DFT results

Crystal & Space group & Case & Method & Remark & Result \\
\hline
ZrHf2O6 & C222 & - & PBE & doubtful & directionally averaged hole effective mass (harmonic mean) 2.101 m0 \\
hafnium tin sulfide HfSn$_{3}$S$_{8}$ & R$\bar{3}$m & - & mBJ & - & directionally averaged hole effective mass (harmonic mean) 1.323 m0 \\
In2SeS & P63mc & - & SCAN & - & directionally averaged hole effective mass (harmonic mean) 0.243 m0 \\
InGaAl2O6 & R3 & -3% biaxial strain in the (10-10) plane, other dimensions held & PBE+D3(BJ) & doubtful & directionally averaged hole effective mass (harmonic mean) 1.718 m0 \\
ordered Mg$_{0.75}$Zn$_{0.25}$O & Cmmm & - & LAK & doubtful & directionally averaged hole effective mass (harmonic mean) 1.579 m0 \\
wurtzite magnesia & - & (11$\bar{2}$0)-plane biaxial strain: +2% & PBEsol & - & directionally averaged hole effective mass (harmonic mean) 0.985 m0; strain energy 4.525 meV per atom; average in-plane stress (σ$_{xx}$ + σ$_{yy}$)/2 (tensile > 0) 3.261 GPa \\
sodium silver iodide NaAg$_{3}$I$_{4}$ & P$\bar{4}$3m & (001)-plane biaxial strain: -1.5% & GFN1-xTB (tight binding) & - & directionally averaged hole effective mass (harmonic mean) 0.729 m0; strain energy 1.234 meV per atom; average in-plane stress (σ$_{xx}$ + σ$_{yy}$)/2 (tensile > 0) -0.353 GPa \\
YLuAl2O6 & P-3m1 & +0.8% biaxial strain in the (10-10) plane & PBE & - & directionally averaged hole effective mass (harmonic mean) 1.265 m0; strain energy 1.269 meV per atom; average in-plane stress (σ$_{xx}$ + σ$_{yy}$)/2 (tensile > 0) 2.193 GPa \\
sodium magnesium manganese oxide Na$_{2}$MgMn$_{3}$O$_{8}$ & R$\bar{3}$m & - & LDA & doubtful & directionally averaged hole effective mass (harmonic mean) 8.772 m0 \\
ordered Ba$_{0.5}$Sr$_{0.5}$TiO$_{3}$ & P4/mmm & -1.2% uniaxial strain parallel to [100] & r²SCAN & doubtful & directionally averaged hole effective mass (harmonic mean) 1.180 m0 \\
SrPbTi2O6 & P4/mmm & on the lattice of SrPbSn2O6 & PBE & doubtful & directionally averaged hole effective mass (harmonic mean) 1.651 m0 \\
ordered Li$_{0.8}$Na$_{0.2}$F & I4/mmm & [001], [100] shear strain component = +1.12% & mBJ & doubtful & directionally averaged hole effective mass (harmonic mean) 3.464 m0 \\
CsCuCl3 & C2221 & +1% biaxial strain in the (001) plane & SCAN & - & directionally averaged hole effective mass (harmonic mean) 1.828 m0 \\
indium gallium telluride InGa$_{5}$Te$_{6}$ & Cm & - & r2SCAN+D3(BJ) & - & directionally averaged hole effective mass (harmonic mean) 0.224 m0 \\
lanthanum scandium tantalum oxide La$_{2}$ScTaO$_{7}$ & Cmmm & - & r²SCAN & - & directionally averaged hole effective mass (harmonic mean) 1.348 m0 \\
BP & F-43m & on the lattice of BAs & r²SCAN & - & directionally averaged hole effective mass (harmonic mean) 0.262 m0 \\